Computed values

According to r2SCAN, orthorhombic W2CrCu3 (Pma2) has a maximum atomic magnetic moment μ_max of 2.99 μB, a μ_0M_s of 0.00 T and an absolute DOS spin polarization at EF of 0.00 %. According to r2SCAN, Fe3Rh4In (I4/mmm) has a maximum atomic magnetic moment μ_max of 3.44 μB, a μ_0M_s of 1.38 T, an absolute DOS spin polarization at EF of 73 % and a lowest energy among non-FM spin configurations, referenced to FM of 31 meV per magnetic atom. According to r2SCAN+rVV10, monoclinic Mn5PtAs2 (P21/m) has a maximum atomic magnetic moment μ_max of 3.87 μB, a μ_0M_s of 0.00 T, an absolute DOS spin polarization at EF of 0.00 % and a lowest energy among non-FM spin configurations, referenced to FM of -84 meV per magnetic atom. At the r2SCAN level, rhombohedral Fe5Co3Ni2 (R-3m) shows a maximum atomic magnetic moment μ_max of 3.09 μB, a μ_0M_s of 2.26 T, an absolute DOS spin polarization at EF of 79 % and a lowest energy among non-FM spin configurations, referenced to FM of 84 meV per magnetic atom. According to r2SCAN+U, BaVF4 (Cmc21) has a maximum atomic magnetic moment μ_max of 2.24 μB, a μ_0M_s of 0.00 T and a lowest energy among non-FM spin configurations, referenced to FM of -8 meV per magnetic atom. According to r2SCAN, orthorhombic MnFe4C3 (Cmcm) has a maximum atomic magnetic moment μ_max of 2.31 μB, a μ_0M_s of 0.00 T, an absolute DOS spin polarization at EF of 0.00 % and a lowest energy among non-FM spin configurations, referenced to FM of -5 meV per magnetic atom. At the r2SCAN+U level, tetragonal LiZn2CoMn2O8 (P43212) (remark: the magnetic order is undecided) shows a maximum atomic magnetic moment μ_max of 2.58 μB, a μ_0M_s of 0.00 T and a lowest energy among non-FM spin configurations, referenced to FM of 0.0 meV per magnetic atom. At the r2SCAN+U level, rhombohedral LiAl2Mo3O8 (R-3m) shows a maximum atomic magnetic moment μ_max of 1.67 μB and a μ_0M_s of 0.00 T. At the r2SCAN+U level, orthorhombic NiIr2O5 (Pmn21) shows a maximum atomic magnetic moment μ_max of 1.68 μB, a μ_0M_s of 0.00 T, an absolute DOS spin polarization at EF of 0.00 % and a lowest energy among non-FM spin configurations, referenced to FM of -79 meV per magnetic atom. According to r2SCAN, cubic TaCoNiAl (F-43m) has a maximum atomic magnetic moment μ_max of 1.35 μB, a μ_0M_s of 0.00 T, an absolute DOS spin polarization at EF of 0.00 % and a lowest energy among non-FM spin configurations, referenced to FM of -48.4 meV per magnetic atom. According to r2SCAN+U, orthorhombic Ru2VO4F2 (Cmmm) (remark: the magnetic order is undecided) has a maximum atomic magnetic moment μ_max of 2.15 μB, a μ_0M_s of 0.29 T, an absolute DOS spin polarization at EF of 29 % and a lowest energy among non-FM spin configurations, referenced to FM of -16 meV per magnetic atom. At the r2SCAN level, Ti2Mo3Mn6In (Immm) shows a maximum atomic magnetic moment μ_max of 3.15 μB, a μ_0M_s of 0.74 T and an absolute DOS spin polarization at EF of 13 %. According to r2SCAN, tetragonal NaRu2O4F2 (P42/mnm) has a maximum atomic magnetic moment μ_max of 0.91 μB, a μ_0M_s of 0.00 T, an absolute DOS spin polarization at EF of 0.00 % and a lowest energy among non-FM spin configurations, referenced to FM of -92.1 meV per magnetic atom. At the r2SCAN+U level, orthorhombic Sr2YCoO5 (Pbcm) shows a maximum atomic magnetic moment μ_max of 2.75 μB, a μ_0M_s of 0.00 T and a lowest energy among non-FM spin configurations, referenced to FM of -11 meV per magnetic atom. According to r2SCAN+U, orthorhombic TiVO4 (C2221) has a maximum atomic magnetic moment μ_max of 0.81 μB, a μ_0M_s of 0.17 T and a lowest energy among non-FM spin configurations, referenced to FM of 1 meV per magnetic atom. According to r2SCAN, monoclinic Fe3Ni3P2 (C2) has a maximum atomic magnetic moment μ_max of 2.77 μB, a μ_0M_s of 0.00 T, an absolute DOS spin polarization at EF of 0.00 % and a lowest energy among non-FM spin configurations, referenced to FM of -9 meV per magnetic atom.